{"compound": "zero-bias MIM junction of FE Hf0.5Zr0.5O2(111) (Pca2_1) with Ru(0001) on both sides", "system": "6 cation planes thick, ordered alloy, hcp Ru strained to fit the film, abrupt single-domain model, polarization counted from cubic fluorite, with Mo in place of all the outermost cations and 1 O added for each outermost cation at its top interface, polarized toward the top interface", "method": "LDA on r²SCAN+rVV10 geometries", "remark": "not checked against measurements; rough, as the potential in the film isn't linear; the film became distorted at an interface", "Φn(top interface) − Φn(stoichiometric top interface) [eV]": 0.26}
{"compound": "CuAu-I ordered In0.5Ga0.5As", "system": "palladium-on-gallium substitution, In and Ga in alternate (001) planes (the real alloy is mostly random), charge -1, atom: Ga with 4 As at 2.42 to 2.49 Å, 4.3 Å from the defect", "method": "DFT-r2SCAN", "Ga Bader charge q (ground state) [e]": 0.66, "Δq_Bader(Ga) relative to the pristine bulk [e]": -0.02}
{"compound": "sublimation Fe2(hmds)2(NHtBu)2(s) → Fe2(hmds)2(NHtBu)2(g)", "system": "molecular crystal, SG P21/c, 2 f.u./primitive cell, disordered structure treated as ordered", "method": "r²SCAN+rVV10//rev-vdW-DF2", "remark": "the same calculation in rev-vdW-DF2 missed its lab check on differences between like compounds; the crystal's bond lengths may be wrong, to judge by measurements", "static-lattice sublimation energy [kJ mol⁻¹]": 144.1, "heat of sublimation at 298 K (approximated as static energy − 2RT) [kJ mol⁻¹]": 139.1}
{"compound": "entrance-channel complex of the protolysis ZrCl4(g) + CH3CH(CH3)OH(g) → Zr(CH3CH(CH3)O)Cl3(g) + HCl(g)", "system": "singlet state", "method": "ωB97X-D3(BJ)", "Zr–Cl separation for the bond that undergoes scission in the reaction [Å]": 2.37, "Mayer bond order (MBO) of the Zr–Cl bond cleaved during the reaction": 0.97, "H–O separation for the bond that undergoes scission in the reaction [Å]": 0.97, "Mayer bond order (MBO) of the H–O bond cleaved during the reaction": 0.94, "zirconium–oxygen distance for the bond that the reaction forms [Å]": 2.28, "Mayer bond order for the zirconium–oxygen bond established in the course of the reaction": 0.29}
{"compound": "O vacancy near the interface of SiO2 on a Si0.75Ge0.25(110) layer strained to the Si lattice", "system": "0.1 Å into the Si0.75Ge0.25 from interface 1, total charge +1, reaction: Si-H-Si → Si-Si + H on a nearby anion", "method": "r²SCAN + harmonic transition-state theory", "remark": "one path at one site in one model; only H's modes are counted; no tunnelling; not checked against measurements", "forward-rate isotope ratio, H over D, at T = 125 °C": 1.9, "forward-rate isotope ratio, H over D, at T = 400 °C": 1.6}
{"compound": "O vacancy near the amorphous La2O3/amorphous SiO2 interface", "system": "2.9 Å from interface 2 in a-La2O3, coordinated by 4 La", "method": "DFT-HSE06", "remark": "one site in one model", "integrated spin density in charge state +2 [Bohr magnetons]": 0.00, "shortest La–La internuclear distance across the vacancy with defect charge q = +2 [Å]": 3.86}
{"compound": "bare Ru(0001)", "system": "Ta atom (bonded to 4 N, and to Ru of the surface) of intact adsorbed Ta(NtBu)(NEt2)3, coverage 0.63 per nm²", "method": "r²SCAN ΔSCF on r²SCAN+rVV10 geometries", "remark": "its lab check passed, but had no case like this; its calibration, in a metal, may not carry over; less sure for a transition metal in a compound", "Ta 4f7/2 BE (vs. EF, one-point calibration to experiment) [eV]": 23.52}
{"compound": "the reaction IrCp(CO)2* → Ir(cyclo[CCHCHCHCH])(CO)2* + H* on Ir(111) precovered with 5.6 CO per nm²", "system": "1.61 nm² cell", "method": "harmonic transition-state theory on optB88-vdW//rev-vdW-DF2", "remark": "the same calculation in rev-vdW-DF2 missed its lab check on clean surfaces' barriers; an adsorbate's ring lies on the surface, and has nearly left its metal; may be too fast, as any rise to the separated fragments isn't counted", "log10 of the forward rate constant in s⁻¹ at 200 °C": 6.8, "log10 of the forward rate constant in s⁻¹ at 300 °C": 8.0, "log10 of the forward rate constant in s⁻¹ at 400 °C": 8.9}
{"compound": "reaction MoO2(acac)2* → MoO(acac)2* + O* on Mo(110) precovered with 1.1 acac per nm²", "system": "1.75 nm² cell, acac: acetylacetonate", "method": "r²SCAN+rVV10//rev-vdW-DF2", "remark": "the same calculation in rev-vdW-DF2 missed its lab check on clean surfaces' barriers; the saddle has no imaginary mode on a rigid slab; the search may have missed a lower arrangement of the layer; the clean surface's value is doubtful", "difference in gas-referenced transition-state energy between the covered and clean surfaces (covered − clean) [eV]": -0.01}
{"compound": "•Ge≡Ge3 defect near the GeO2/Ge(001) interface", "system": "0.9 Å into the Ge from interface 1, total charge 0, reaction: Ge-H + NH3 → Ge-NH2 + H2", "method": "r²SCAN+rVV10", "remark": "one path at one site in one model; a route with other bond changes is lower; an end point may not be fully relaxed; not checked against measurements", "energy barrier from the initial state to the transition state [eV]": 1.83, "reverse barrier [eV]": 1.59}
{"compound": "reaction TiBr4* + SiI3* → TiBr3* + SiBrI3* on Si-terminated TiSi(210) (axes b < c < a)", "method": "optB88-vdW//rev-vdW-DF2", "remark": "the same calculation in rev-vdW-DF2 missed its lab check; an adsorbate has partly split; close to its periodic image, so may depend on the cell's size", "barrier height from the separately adsorbed reactants [eV]": 1.12}
{"compound": "cubic BN", "system": "arsenic in an interstitial position, at the energy minimum of the migration path", "method": "DFT-r2SCAN", "remark": "a rival form or path lies close; not checked against measurements", "lowest principal elastic dipole moment at charge -1 and EF = Ev (positive sign: defect expands the lattice) [eV]": 46.1, "median eigenvalue of Pij for q = -1 and EF = Ev (positive = lattice expansion) [eV]": 51.5, "maximum principal elastic dipole, charge -1, EF − E_VBM = 0 (positive for expansion) [eV]": 82.5}
{"compound": "Ga vacancy with added 2 H near the interface of SiO2 on the polar faces of GaN", "system": "in the GaN, 3.3 Å away from interface 1 with SiO2, gallium face (0001)", "method": "HISS", "remark": "one site in one model; the same calculation in HSE06 missed its lab check", "0/-1 CTL relative to the GaN VBM [eV]": 1.26}
{"compound": "pristine bixbyite In2O3(111)", "system": "band of the In-O stretch of O bonded to Hf and three In (mixed with the In-O stretch of O bonded to Hf and two In; symmetric Hf-Cl stretch of Cl bonded to Hf; one mode per cell) at the reacting site after the step HfCl4 → HfCl3* + Cl*, slab model with a cell area of 1.8 nm²", "method": "DFT-PBEsol", "remark": "such values missed their lab check in r2SCAN+rVV10; the product may have lower forms; less sure, as it couples to atoms that were held", "harmonic vibrational wavenumber ν̃ [cm-1]": 361}
{"compound": "hexagonal La2O3", "system": "iron-on-lanthanum substitution, spin-polarized, total moment 6 μB at charge state +3 and 7 μB at charge state +2, not the lowest-energy structure but a metastable one at charge state +3", "method": "DFT-HSE06", "remark": "the same atoms are lower as another defect; may be a broken-symmetry spin state; the host also self-traps holes; from an extrapolated curve; such barriers missed their lab check, and real ones can be far lower", "hole capture barrier from Marcus theory (initial charge state +2) [eV]": 0.08}
{"compound": "(01-12) surface of α-AlF3 at its hexacoordinate site", "system": "reaction Al* + 3 F* + 3 Hdmae(g) → Al vacancy + Al(dmae)3(g) + 3 HF(g) (dmae = 2-dimethylaminoethoxide) at a top Al atom (originally bonded to 6 F), in-plane supercell area: 1.92 nm2", "method": "r²SCAN+rVV10", "remark": "this method missed its lab check on which materials etch", "overall ΔE per removed atom [eV]": 5.53}